Simulation summary

With ωB97M-V//ωB97X-D3(BJ), we obtain for the gas-phase dissociation Ru(C4H6) → Ru + 1,3-C4H6 (ligand: butadiene) (remark: not checked against measurements; an atom's spin-orbit lowering may be too small) a BDE(0 K) of 2.31 eV.

Calculations on cleavage of the BI₂–Cl bond in gas-phase BClI₂ with r2SCAN-D4//ωB97X-D3(BJ) (remark: not checked against measurements) yield a BDE(0 K) of 4.80 eV.

With B2GP-PLYP-D3(BJ)//ωB97X-D3(BJ), we obtain for gas-phase TiI homolysis to Ti and I (remark: not checked against measurements; includes a large, rough spin-orbit shift; a ground state's spin is unsure) a BDE(0 K) of 2.92 eV.

With B2GP-PLYP-D3(BJ)//ωB97X-D3(BJ), we obtain for the gas-phase dissociation BH(OMe)2 → B(OMe)2 + H (remark: not checked against measurements) a BDE(0 K) of 4.48 eV.